DFT results

* RuReTa$_{3}$ (P4/mmm): r2SCAN interband ε2 (3 eV) 22, interband ε2 (5 eV) 15
* Ti2Rh5Ga (Pbam): r2SCAN interband ε2 (0.5 eV) 65, interband ε2 (0.75 eV) 42, interband ε2 (1 eV) 33, interband ε2 (1.25 eV) 27, interband ε2 (1.5 eV) 28, interband ε2 (2 eV) 37
* ZnGa12Al6 (R-3): r2SCAN interband ε2 (3 eV) 7.5, interband ε2 (5 eV) 1.6
* Ga$_{4}$Zn (P$\bar{4}$2$_{1}$c): r2SCAN interband ε2 (0.5 eV) 223, interband ε2 (0.75 eV) 150, interband ε2 (1 eV) 98, interband ε2 (1.25 eV) 55, interband ε2 (1.5 eV) 39, interband ε2 (2 eV) 24
* IrTa$_{6}$Sb (Pm$\bar{3}$): r2SCAN interband ε2 (0.5 eV) 78, interband ε2 (0.75 eV) 44, interband ε2 (1 eV) 33, interband ε2 (1.25 eV) 37, interband ε2 (1.5 eV) 38, interband ε2 (2 eV) 42
* Ga$_{3}$Y$_{3}$Ge$_{2}$ (Cmcm): r2SCAN interband ε2 (3 eV) 17, interband ε2 (5 eV) 9.5
* CuPd$_{5}$Sc$_{6}$ (Immm): r2SCAN interband ε2 (3 eV) 4.7, interband ε2 (5 eV) 13
* Tl$_{2}$KSb (Cmcm): r2SCAN+rVV10 interband ε2 (3 eV) 19, interband ε2 (5 eV) 3.2
* Ba2Pt5Au5 (Pmmm): r2SCAN interband ε2 (0.5 eV) 21, interband ε2 (0.75 eV) 15, interband ε2 (1 eV) 17, interband ε2 (1.25 eV) 27, interband ε2 (1.5 eV) 28, interband ε2 (2 eV) 22
* ZnNi$_{4}$Y$_{2}$Ge$_{3}$ (P$\bar{4}$m2): r2SCAN interband ε2 (3 eV) 8.2, interband ε2 (5 eV) 7.6
* RuW$_{2}$Ta$_{8}$ (C2/m): r2SCAN interband ε2 (0.5 eV) 79, interband ε2 (0.75 eV) 49, interband ε2 (1 eV) 41, interband ε2 (1.25 eV) 36, interband ε2 (1.5 eV) 30, interband ε2 (2 eV) 26
* Sc3RhN (Cmcm): r2SCAN interband ε2 (3 eV) 12, interband ε2 (5 eV) 8.0
* SnNi$_{7}$P$_{2}$ (I4/mmm): r2SCAN interband ε2 (3 eV) 8.6, interband ε2 (5 eV) 5.9
* L21 AlZrCu$_{2}$: r2SCAN interband ε2 (0.5 eV) 0.44, interband ε2 (0.75 eV) 3.3, interband ε2 (1 eV) 8.3, interband ε2 (1.25 eV) 14, interband ε2 (1.5 eV) 18, interband ε2 (2 eV) 16
* W$_{5}$VTa$_{2}$ (I4/mmm): r2SCAN interband ε2 (0.5 eV) 47, interband ε2 (0.75 eV) 30, interband ε2 (1 eV) 26, interband ε2 (1.25 eV) 27, interband ε2 (1.5 eV) 27, interband ε2 (2 eV) 22
* Sn$_{2}$PtRh (P$\bar{3}$m1): r2SCAN interband ε2 (3 eV) 9.1, interband ε2 (5 eV) 9.7